We ran PBEsol on ordered Cs₀.₅Rb₀.₅LiTe [P4mm, tetragonal] and found that its formation energy from the elements is -1.07 eV atom⁻¹.

We ran LAK on InAl₂BSb₄ [Amm2, orthorhombic] (remark: doubtful: it includes the strain energy of another functional's geometry) and found that its formation energy from the elements is 0.07 eV atom⁻¹.

We ran SOGGA on the Ti-Ta-W-Al compound TiTaWAl [F4̄3m, cubic] and found that its formation energy from the elements is -0.16 eV atom⁻¹.

When silver strontium tin chloride (Ag₂SrSnCl₆) [R3, rhombohedral] is calculated with r²SCAN+D3(BJ), the formation energy from the elements is -1.45 eV atom⁻¹.

When the Ca-Sc-Ag-Pb compound CaScAg₂Pb₂ [P3̄m1, trigonal] is calculated with PET-OMat-S (machine-learned potential), the formation energy from the elements is -0.31 eV atom⁻¹.

We ran PBEsol+D3(BJ) on the Ba-Mg-Al compound BaMg₆Al₂ [P4/mmm, tetragonal] and found that its formation energy from the elements is -0.06 eV atom⁻¹.

When ordered Cs₀.₇₅Rb₁.₂₅Se [Pm, monoclinic] is calculated with PBEsol, the formation energy from the elements is -1.05 eV atom⁻¹.

When ordered HgTe₀.₇₅S₀.₂₅ [P4̄3m, cubic] is calculated with PBEsol, the formation energy from the elements is -0.13 eV atom⁻¹.